First-principles data

When vanadium on the tantalum site in trigonal Ta2N (ditantalum nitride) (space group P-31m) (rich limits set by the pure elements or spontaneous vacancies, ignoring other compounds) is calculated with PBEsol on r2SCAN geometries (remark: not checked against measurements), the solution energy (Ta-rich, V from bulk V) is 0.22 eV and the solution energy (N-rich, V from bulk V) is -1.37 eV.
We ran RPBE//rev-vdW-DF2 on the elementary step Rh(CH2CHCH)* + * → Rh* + CH2CHCH* on Rh(100) (remark: this method puts whole depositions too far uphill) and found that its reaction energy (each species adsorbed separately) is 0.06 eV.
When trimethylchlorosilane (TMCS) adsorbed on clean Ru(10-10) (coverage 1.09 per nm², intact) is calculated with r2SCAN+rVV10 (remark: at best metastable, as a reacted form is lower in r2SCAN+rVV10), the deformation energy of the surface is 0.03 eV, the deformation energy of the adsorbate is 0.10 eV, the interaction energy of the deformed adsorbate and surface is -1.27 eV and the nonlocal dispersion term of the adsorption energy is -0.52 eV.
When intact adsorbed CH3F on HfO2 (amorphous, 6.7 surface OH per nm²) (coverage 0.84 per nm²) is calculated with r2SCAN on r2SCAN+rVV10 geometries (remark: one small patch, and a learned potential made the glass), the shift of the vacuum level by the adsorbate (relative to the adsorbate-free surface) is -0.19 eV.
When gaseous Ge(Me-amd)2⁻ (doublet, rearranged, anion of: bis(N,N'-dimethylacetamidinato)germanium) is calculated with ωB97X-D3(BJ) (remark: the ion is at best metastable), the Hirshfeld charge on the Ge atom is 0.15 e and the Hirshfeld spin population on the Ge atom is 0.05.
We ran HISS on the carbon-antimony pair (C_i–Sb_Si) in diamond cubic silicon (net spin 1 μB at charge 0 and 0 μB at charge -1) (remark: such values missed their lab check) and found that its vertical photoionization energy (electron release from charge -1) is 0.31 eV and its vertical emission energy if radiative (hole capture at charge -1) is 1.12 eV.
When a shorted capacitor of polar (Pca21) Hf0.5Zr0.5O2 (001) between Mo(110) electrodes (8 cation planes thick, ordered alloy, bcc Mo strained to fit the film, abrupt single-domain model, polarization counted from cubic fluorite, with 1/2 O added for each outermost cation at its top interface, polarized toward the top interface) is calculated with PBEsol on r2SCAN+rVV10 geometries (remark: not checked against measurements), the shift of the top interface's electron barrier from the stoichiometric interface's is 0.06 eV.
We ran HSE06 on r2SCAN geometries on a Zn atom (bonded to 4 O; 2.92 Å from the defect) at an O vacancy holding one H (charge -1; as H on metal; the missing O was bonded to 1 In, 1 Ga and 1 Zn; nearest metals Ga at 1.6 Å, Zn at 1.7 Å, In at 2.5 Å, Zn at 3.2 Å and Ga at 3.2 Å) in amorphous In-Ga-Zn oxide (In:Ga:Zn = 1:2:1) (remark: such values missed their lab check; a learned potential made the glass; metals trap two of the electrons, and in HSE06 such forms are almost never as stable as charge +1) and found that its quadrupole coupling C_Q of ⁶⁷Zn is -23.8 MHz.